Computed values

## WS₂, sheet, two layers, turned 180°, S over W
HSEsol results
electron affinity (EA): 3.79 eV

## SnS₂, sheet, two layers, parallel, S over Sn
LDA results
electron affinity (EA): 5.72 eV

## PtSSe, sheet
PBE+D3(BJ) results
remark: doubtful
electron affinity (EA): 4.79 eV

## InGaSe2, sheet, two layers, parallel, Se over In
PBE+D3(BJ) results
remark: doubtful
electron affinity (EA): 4.73 eV

## MoTe₂, sheet, two layers, parallel, Te over Te
PBE results
electron affinity (EA): 3.77 eV

## GaSe, sheet, two layers, turned 180°, Se over Se
revPBE+D3(BJ) results
electron affinity (EA): 3.69 eV

## MgCl₂, sheet, two layers, turned 180°, Cl over Cl
r²SCAN+D4 results
electron affinity (EA): 1.82 eV

## ordered In₀.₅Ga₀.₅S, sheet, two layers, parallel, S over a hollow
r2SCAN results
remark: doubtful
electron affinity (EA): 4.76 eV